pyridine adsorbed on fluorinated rutile GeO2(110), with 5.6 terminal F and 5.6 bridging F per nm², coverage 0.93 per nm², intact | HSE06-D3//r²SCAN+rVV10 (remark: not checked against measurements; the gap nearly closes, so it's sensitive to the cell and method; depends on the slab's thickness) | adsorption energy (negative if bound): -0.54 eV
atomic F coadsorbed with a pre-existing C2H5 adlayer (2.9 nm⁻²) on Al-terminated Al3Ta(110), slab cell with a surface area of 1.4 nm² | RPBE//rev-vdW-DF2 (remark: the same calculation in rev-vdW-DF2 missed its lab check on clean surfaces) | adsorption energy (negative if bound): -4.95 eV | change in adsorption energy from the clean surface (positive if weaker): 0.17 eV
RuCl4 adsorbed on Al-terminated RuAl(100) precovered with 4.7 C2H5 per nm², 1.07 nm² cell | RPBE//rev-vdW-DF2 (remark: the same calculation in rev-vdW-DF2 missed its lab check on clean surfaces; the layer rearranges into a higher form than its reference, and a lower one may exist) | adsorption energy (negative if bound): -1.74 eV | change in adsorption energy from the clean surface (positive if weaker): 3.76 eV
AlI3 adsorbed on Al/Ni-terminated NiAl(110) precovered with 3.0 Me-amd per nm², 1.64 nm² cell, Me-amd: N,N'-dimethylacetamidinate | optB88-vdW//rev-vdW-DF2 (remark: the same calculation in rev-vdW-DF2 missed its lab check on clean surfaces; a pose with a barely broken bond is lower; an adsorbed state may be short-lived; it may split as it lands) | adsorption energy (negative if bound): -0.74 eV
Ru(cymene)(tmm) adsorbed on Ru(0001) precovered with 7.5 CO per nm², 1.59 nm² cell, cymene: p-cymene, tmm: trimethylenemethane | rev-vdW-DF2 (remark: this method missed its lab check on clean surfaces) | adsorption energy (negative if bound): -1.83 eV | change in adsorption energy from the clean surface (positive if weaker): -0.04 eV
MoCl5 adsorbed on Si-terminated Mo3Si(110) precovered with 7.4 Cl per nm², 1.35 nm² cell | rev-vdW-DF2 (remark: this method missed its lab check on clean surfaces; the layer rearranges into a higher form than its reference, and a lower one may exist) | adsorption energy (negative if bound): -0.87 eV
adsorbed AlCl3 on CoAl(110) (mixed Al/Co termination, Al precoverage 14.3 nm⁻²), slab cell with a surface area of 0.91 nm² | RPBE//rev-vdW-DF2 (remark: the same calculation in rev-vdW-DF2 missed its lab check on clean surfaces) | adsorption energy (negative if bound): -1.62 eV
MoF6 adsorbed on Si-terminated tetragonal MoSi2(112) precovered with 3.2 N(CH3)2 per nm², 1.24 nm² cell | RPBE//rev-vdW-DF2 (remark: the same calculation in rev-vdW-DF2 missed its lab check on clean surfaces) | adsorption energy (negative if bound): -1.50 eV
hexafluoroacetylacetone (enol) adsorbed on bare monoclinic HfO2(001), molecular adsorption, coverage 0.95 nm⁻² | HSE06-D3//r²SCAN+rVV10 (remark: not checked against measurements; the surface is metastable, as it has a lower form; at best metastable, as a reacted form is lower in r2SCAN+rVV10; a bond of the surface opens) | adsorption energy (negative if bound): -3.36 eV
HCl adsorbed on silicon-terminated IrSi(011) (lattice axes b < a < c) with a precoverage of 8.9 Cl per nm², slab cell with a surface area of 1.57 nm² | r²SCAN+rVV10//rev-vdW-DF2 (remark: the same calculation in rev-vdW-DF2 missed its lab check on clean surfaces) | adsorption energy (negative if bound): -0.19 eV | change in adsorption energy from the clean surface (positive if weaker): 0.20 eV
SiMe4 adsorbed on GaN(0001), with OH on three in four of the top Ga atoms and H2O on the rest, molecular adsorption, coverage 0.95 nm⁻² | ωB97M-V//r²SCAN+rVV10 (remark: not checked against measurements; the slab has an unscreened polarization field; the surface is metastable, as it has a lower form) | adsorption energy (negative if bound): -0.39 eV
SiMe3(NMe2) adsorbed on AlN(0001), with three F for every four top Al atoms, molecular adsorption, coverage 1.00 nm⁻² | rev-vdW-DF2//r²SCAN+rVV10 (remark: not checked against measurements; the slab has an unscreened polarization field; a bond of the surface opens) | adsorption energy (negative if bound): -1.88 eV
SiMe2(NMe2)2 adsorbed on fluorinated anatase TiO2(101), with 5.2 terminal F and 5.2 bridging F per nm², molecular adsorption, coverage 0.86 nm⁻² | rev-vdW-DF2//r²SCAN+rVV10 (remark: not checked against measurements; the gap nearly closes, so it's sensitive to the cell and method) | adsorption energy (negative if bound): -1.02 eV
PH3 on the bare InAs(110) surface, molecular adsorption, coverage 0.64 nm⁻² | HSE06-D3//r²SCAN+rVV10 (remark: the same calculation in r2SCAN+rVV10 missed its lab check) | adsorption energy (negative if bound): -0.83 eV
HCOOH adsorbed on the MeCp-precovered Ir(111) surface (1.9 MeCp/nm²), slab cell with a surface area of 1.61 nm² | rev-vdW-DF2 (remark: this method missed its lab check on clean surfaces) | adsorption energy (negative if bound): -0.61 eV
Pt(MeCp)Me3 adsorbed on Si(111), with one CH3 on each top Si atom, molecular adsorption, coverage 0.87 nm⁻² | r²SCAN+rVV10 (remark: not checked against measurements) | adsorption energy (negative if bound): -0.46 eV
MoI4 adsorbed on Mo(110) already carrying 3.6 C2H5 adsorbates per square nanometre, slab cell with a surface area of 1.12 nm² | optB88-vdW//rev-vdW-DF2 (remark: the same calculation in rev-vdW-DF2 missed its lab check on clean surfaces; an adsorbed state may be short-lived; it may split as it lands) | adsorption energy (negative if bound): -5.17 eV
pyridine adsorbed on hydroxylated α-Al2O3(1-102), with 4.1 terminal OH and 4.1 bridging OH per nm², molecular adsorption, coverage 0.82 nm⁻² | RPBE-D3//r²SCAN+rVV10 (remark: not checked against measurements) | adsorption energy (negative if bound): -1.39 eV
HNMe2 adsorbed on fluorinated bixbyite In2O3(111), with 10.1 F per nm², coverage 0.56 per nm², intact | r²SCAN+rVV10 (remark: not checked against measurements; one of several forms of this termination) | adsorption energy (negative if bound): -1.81 eV
CH3OH adsorbed on the MeCp-precovered Rh(211) surface (1.7 MeCp/nm²), slab cell with a surface area of 1.78 nm² | r²SCAN+rVV10//rev-vdW-DF2 (remark: the same calculation in rev-vdW-DF2 missed its lab check on clean surfaces; the layer has a lower arrangement that the search missed; the slab's lower magnetic state isn't used) | adsorption energy (negative if bound): -0.95 eV
N2 on the bare MgO(100) surface, molecular adsorption, coverage 0.71 nm⁻² | HSE06-D3//r²SCAN+rVV10 | adsorption energy (negative if bound): -0.22 eV
Si2H6 on CO-covered, Si-terminated NiSi2(111) (CO coverage 7.8 nm⁻²), slab cell with a surface area of 1.15 nm² | RPBE//rev-vdW-DF2 (remark: the same calculation in rev-vdW-DF2 missed its lab check on clean surfaces; the surface itself rearranges; the layer rearranges into a lower form than its reference; the layer has a lower arrangement that the search missed; the layer is metastable) | adsorption energy (negative if bound): 0.40 eV | change in adsorption energy from the clean surface (positive if weaker): 0.20 eV
NO on fluorinated wurtzite ZnO(10-10) with 11.9 F/nm², molecular adsorption, coverage 0.75 nm⁻² | r²SCAN+rVV10 (remark: not checked against measurements; the gap nearly closes, so it's sensitive to the cell and method; the surface is metastable, as it has a lower form) | adsorption energy (negative if bound): -0.40 eV
dicobalt hexacarbonyl tert-butylacetylene adsorbed on bare W(110), coverage 0.67 per nm², intact | vdW-DF2 (remark: the same calculation in r2SCAN+rVV10 missed its lab check; partly dissociated, with a bond stretched by over 18%) | adsorption energy (negative if bound): -4.36 eV
NH2 adsorbed on α-cristobalite SiO2(101) with 4.9 NH2 per nm², coverage 0.61 per nm², intact | r²SCAN+rVV10 (remark: not checked against measurements; the surface is metastable, as it has a lower form) | adsorption energy (negative if bound): -0.43 eV
SiH3CH3 adsorbed on Si-terminated NbSi2(10-12) precovered with 3.9 N(CH3)2 per nm², 1.53 nm² cell | RPBE//rev-vdW-DF2 (remark: the same calculation in rev-vdW-DF2 missed its lab check on clean surfaces; an adsorbed state may be short-lived) | adsorption energy (negative if bound): 0.23 eV
MoCl5 adsorbed on bare hexagonal La2O3(0001), coverage 0.83 per nm², intact | ωB97M-V//r²SCAN+rVV10 (remark: not checked against measurements) | adsorption energy (negative if bound): -3.75 eV
C2H4 adsorbed on bare θ-TaN(0001), ending in Ta, coverage 1.12 per nm², intact | RPBE (remark: the same calculation in r2SCAN+rVV10 missed its lab check; the surface is metastable, as it has a lower form) | adsorption energy (negative if bound): -1.72 eV
HCN adsorbed on Si-terminated TaSi2(10-12) with 7.9 × 10¹⁴ atoms/cm² of predeposited Si, slab cell with a surface area of 1.53 nm² | rev-vdW-DF2 (remark: this method missed its lab check on clean surfaces) | adsorption energy (negative if bound): -1.53 eV | change in adsorption energy from the clean surface (positive if weaker): 0.55 eV
SiH(NMe2)3 adsorbed on a free monolayer of WSe2, molecular adsorption, coverage 0.66 nm⁻² | ωB97M-V//r²SCAN+rVV10 (remark: not checked against measurements) | adsorption energy (negative if bound): -0.74 eV
SiH4 adsorbed on Co/Si-terminated CoSi(100) precovered with 3.4 CH2CHCH2 per nm², 1.17 nm² cell | RPBE//rev-vdW-DF2 (remark: the same calculation in rev-vdW-DF2 missed its lab check on clean surfaces; the layer rearranges into a higher form than its reference, and a lower one may exist; it may split as it lands) | adsorption energy (negative if bound): 0.23 eV | change in adsorption energy from the clean surface (positive if weaker): 0.74 eV
Si3H8 on Ni/Si-terminated NiSi(111) + 1.3 iPr-amd/nm² precoverage, 1.54 nm² cell, iPr-amd: N,N'-diisopropylacetamidinate | optB88-vdW//rev-vdW-DF2 (remark: the same calculation in rev-vdW-DF2 missed its lab check on clean surfaces; an adsorbed state may be short-lived; only a state on top of the layer, and a chemisorbed one may have been missed; it may split as it lands) | adsorption energy (negative if bound): -0.69 eV